{"formula": "zinc-blende InP", "sg": "F-43m, cubic", "case": "nearest-neighbor N_P–v_P pair, charge -1, atom: P with 4 In at 2.54 to 2.63 Å, 4.1 Å from the defect", "xc": "r2SCAN ΔSCF", "remark": "such values missed their lab check, which had only other elements; one k-point can split like atoms by about 0.3 eV", "P 2p core-electron binding energy shift (ΔCEBE) relative to the pristine lattice [eV]": -0.45, "P 2p initial-state CLS vs. defect-free bulk [eV]": -0.38, "screening contribution to the P 2p binding-energy shift with respect to the pristine crystal [eV]": -0.07}
{"formula": "zinc-blende GaP", "case": "nearest-neighbor Cd_Ga–H_i pair, charge 0, atom: P with 3 Ga at 2.33 to 2.34 Å and 1 Cd at 2.44 Å, 2.4 Å from the defect", "xc": "HSE06 ΔSCF on r2SCAN geometries", "remark": "such values missed their lab check, which had only other elements; one k-point can split like atoms by about 0.3 eV", "P 2p core-electron binding energy shift (ΔCEBE) relative to the pristine lattice [eV]": -0.32}